crystal, space group, system, method, remark, result
the reaction AlHCl* → AlCl* + H* on Al-terminated RuAl(100), -, -, optB88-vdW//rev-vdW-DF2, the same calculation in rev-vdW-DF2 missed its lab check, activation barrier from the adsorbed reactant 0.80 eV
interstitial O in amorphous Ga-Zn oxide (Ga:Zn = 1:2), -, "at a site where it rests at charge 0 as a peroxide ion, with O bonded to Ga at 1.95 Å, Zn at 2.07 Å, Zn at 2.25 Å, and O bonded to Zn at 2.07 Å, Zn at 2.09 Å, Fermi level at the conduction band minimum, against ½O2", hybrid DFT (HSE06), "a learned potential made the glass; not checked against measurements, and a related check on crystals missed; a single hole may be bound too weakly; one site in one model", formation energy (charge -1) -0.59 eV
hexagonal Co6ZrGe6, "P6/mmm, #191", r2SCAN-optimized geometry, PBEsol + Boltzmann transport with a constant mean free path, the same calculation in r2SCAN missed its lab check; so anisotropic that a polycrystal's value can lie far from the mean, apparent carrier density from the size of the mean Hall coefficient at 295 K 2.77 ×10²² cm⁻³; Hall mobility at 295 K per nm of mean free path 1.43 cm²/(V s)
an isolated pair of neutral La and Bi atoms, -, lowest electronic state found, scalar-relativistic r2SCAN, -, energy of the next electron configuration found above the lowest (0.9 Å apart) 0.12 eV; energy of the next electron configuration found above the lowest (1 Å apart) 0.69 eV; energy of the next electron configuration found above the lowest (1.2 Å apart) 0.02 eV; energy of the next electron configuration found above the lowest (1.3 Å apart) 0.37 eV; energy of the next electron configuration found above the lowest (1.4 Å apart) 0.38 eV; energy of the next electron configuration found above the lowest (1.5 Å apart) 0.15 eV
gas-phase dissociative ionization e⁻ + TiF4(NCMe) → TiF3(NCMe)⁺ + F + 2 e⁻, -, NCMe: acetonitrile, r2SCAN-D4//ωB97X-D3(BJ), not checked against measurements, thermochemical threshold energy at 0 K 12.21 eV
cubic elemental silicon, "Fd-3m, #227", "gallium replacing silicon at the intrinsic stacking fault on the (111) plane, defect charge of -1", HSE06 on r2SCAN geometries (VASP), "not checked against measurements; may be wrong, to judge by measurements", "segregation energy (on the site nearest the fault plane, negative if bound) -0.039 eV"
tetragonal hafnium(IV) silicate, "I4_1/amd, #141", tin-for-silicon substitution, DFT (r2SCAN), -, Bader charge of the Sn atom (defect charge 0) 2.49 e; Bader charge of the Sn atom (defect charge -2) 1.44 e
clean W(110), -, "bis(cyclopentadienyl)dimethylhafnium adsorbed on a full inhibitor layer of butanal (bound by butanal → C4H7O* + ½ H2; 4.0 per nm²), surface cell area 1.48 nm², p = 10 Pa", transition-state theory on rev-vdW-DF2//r2SCAN+rVV10, not checked against measurements; with estimated vibrations, "log10 of the equilibrium fractional coverage by the intact molecule, ignoring reactions (250 °C) -10.6"
gas-phase dissociation GeMe2Br → GeMeBr + CH3, -, -, ωB97M-V//ωB97X-D3(BJ), not checked against measurements, bond dissociation energy at 0 K 1.68 eV
Ru(chd)(CO)3 adsorbed on Ru/Si-terminated CsCl-type RuSi(110) precovered with 12.9 Si per nm², -, "1.7 nm² cell, chd: 1,3-cyclohexadiene", rev-vdW-DF2, this method missed its lab check on clean surfaces, adsorption energy (negative if bound) -0.72 eV; change in adsorption energy from the clean surface (positive if weaker) -0.09 eV
gaseous SnCl2(NH2)⁻, -, "singlet, anion of: amidodichlorotin", ωB97X-D3(BJ), -, Hirshfeld charge on the Sn atom 0.16 e; least positive Hirshfeld charge on one Cl atom -0.43 e; most positive Hirshfeld charge on one Cl atom -0.41 e; Hirshfeld charge on the amido ligand -0.31 e
clean AlN(10-10) surface, -, "Ga atom (in CH3Ga; bonded to C, and to 2 N and Al of the surface) of reacted GaMe3 (split into CH3Ga (on Al and N) and 2 × CH3 (on Al)), surface coverage 1.08 nm⁻²", r2SCAN+rVV10, other products may be lower, bond length Ga-C 1.93 Å; shortest bond length Ga-N (to the surface) 1.96 Å; longest bond length Ga-N (to the surface) 1.97 Å; bond length Ga-Al (to the surface) 2.49 Å; height above the adsorbate-free surface's top heavy atom 1.4 Å
"bond-breaking step MoO2Cl2* → MoOCl2* + O* on oxygen-precovered molybdenum (110), 6.2 O nm⁻²", -, slab cell with a surface area of 1.12 nm², rev-vdW-DF2, "this method missed its lab check on clean surfaces' barriers; the layer rearranges into a higher form than its reference, and a lower one may exist", "energy of the transition state relative to the gas-phase reactant -3.24 eV; energy of the transition state less that on the clean surface, both relative to the gas 1.46 eV"
reaction MoO2Cl2* + Si* → MoO2Cl* + SiCl* on Si-terminated tetragonal MoSi2(112) precovered with 12.1 O per nm², -, slab cell with a surface area of 1.24 nm², RPBE//rev-vdW-DF2, "this method puts whole depositions too far uphill; the surface itself rearranges; an adsorbed state may be short-lived; it may split as it lands; the layer rearranges into a higher form than its reference, and a lower one may exist; the layer rearranges into a lower form than its reference; the layer has a lower arrangement that the search missed; may include a further rebuilding of the surface", reaction energy (each species adsorbed separately) 1.18 eV
free-standing (100) slab of tetragonal (P42/nmc) HfO2 with 8 cation layers, -, "3.6 × 3.6 × 5.2 Å cell setting, -1.5% equibiaxial strain, adsorbate-free", r2SCAN+rVV10, "not checked against measurements; the film left that phase as it relaxed, and what it became depends on the search", "spacing between cation layers 1 and 2 (counted from the surface, mean of both faces) 1.208 Å; spacing between cation layers 2 and 3 (counted from the surface, mean of both faces) 2.463 Å; spacing between cation layers 3 and 4 (counted from the surface, mean of both faces) 1.353 Å; spacing between cation layers 4 and 5 (counted from the surface, mean of both faces) 2.358 Å"
amorphous In-Ga-Zn oxide (In:Ga:Zn = 5:1:3), -, "Zn atom (neighbours O at 1.91, 1.98, 2.02 and 2.04 Å; nearest metal Zn at 2.99 Å; 3.75 Å from the defect) at interstitial H (charge +1; as a hydroxyl; nearest metals Zn at 2.4 Å, In at 2.5 Å, In at 2.8 Å, In at 3.0 Å and In at 3.1 Å)", LAK on r2SCAN geometries, such values missed their lab check; a learned potential made the glass, quadrupole coupling C_Q of ⁶⁷Zn 38.0 MHz; field-gradient asymmetry η 0.43
junction of two C54 TiSi2(001) slabs with an interlayer of 6.8 sulfur atoms per nm², -, "bottom-to-top sequence, in-plane close-packed directions aligned, indexed with a < b < c", DFT (PBEsol), the same calculation in r2SCAN missed its lab check; an idealized interface; the parted faces rebuild; a lower structure may exist, work of separation (at the weakest cut) 1.42 J/m²
gas-phase silylation ScCp2Cl + SiH4 → Sc(SiH3)Cp2 + HCl, -, -, PW6B95-D3(BJ)//ωB97X-D3(BJ), not checked against measurements; the saddle lies below the separated products, "activation enthalpy at 298 K (from separated reactants, singlet path) 149.4 kJ/mol"
non-crystalline MgAl2O4, -, "reaction Al-O + H2O → Al-OH + H-O of one molecule with one Al-O bond, lowest value found among bonds of this type", rev-vdW-DF2 on r2SCAN+rVV10 geometries, the same calculation in r2SCAN+rVV10 missed its lab check on reaction energies; a learned potential made the glass; the search is unsure in glasses with a metal; the attacked bond doesn't fully break; includes a lasting rearrangement of the glass, "reaction energy (from the free gas and the empty glass, negative if favourable) -0.92 eV"
Ti(CH3CH(CH2)CH3)Cl3 adsorbed on Al-terminated γ-TiAl(110), -, -, rev-vdW-DF2, -, longest Ti-Cl bond length within the adsorbate 2.50 Å
CH3CHNCH3(ads) → CH3CNCH3(ads) + H(ads) on NiSi(111) with mixed Ni/Si termination, -, -, RPBE//rev-vdW-DF2, -, activation barrier from the adsorbed reactant 0.57 eV; energy of the transition state relative to the gas-phase reactant -0.49 eV
Ru, P63/mmc, "randomly placed interstitial C atoms, 6.2 per 100 lattice sites, atoms at rest, averaged over directions", LDA + Kubo-Greenwood on PBEsol geometries, not checked against measurements, residual resistivity 22.5 μΩ cm; residual resistivity per defect concentration 3.6 μΩ cm per % of sites
hydroxylated α-cristobalite SiO2(101) with 4.9 single silanols per nm², -, "reaction O-MoCl4* + iPrOH → O-MoCl3(OiPr)* + HCl (co-reactant's ligand exchange; following O-H* + MoCl5 → O-MoCl4* + HCl; the grafted Mo is bonded to one O of the surface), in-plane supercell area 1.63 nm²", HSE06-D3(BJ)//r2SCAN+rVV10 with a CCSD(T) cluster correction, not checked against measurements, "adsorption energy before reaction (negative if bound) -1.19 eV; reaction energy (from the separated reactants to the separated products) -0.04 eV; reaction energy (from the separated reactants to the adsorbed products, before desorption) -0.35 eV; desorption energy of the gaseous product 0.30 eV"
S adatom on freestanding monolayer MoS2, -, coverage of 0.72 nm⁻², ωB97M-V//r2SCAN+rVV10, not checked against measurements, adsorption energy (negative if bound) -1.70 eV